Calculated properties

GeSiC2 (R3m), +0.8% biaxial strain in the (0001) plane; DFT-PBEsol; C13: 38.02 GPa; C33: 451.4 GPa; C44: 109.3 GPa; E_strain: 2.135 meV per atom; avg. in-plane stress (+ = tension): 3.809 GPa; ν_VRH: 0.168